Simulation summary

SCAN+rVV10 gives Ag2AlGaTe4 [Pc] (remark: doubtful: it includes the strain energy of another functional's geometry) an excess enthalpy over a mechanical mixture of Pmn21 AgAlTe2 and Pmn21 AgGaTe2 of -0.139 meV per atom.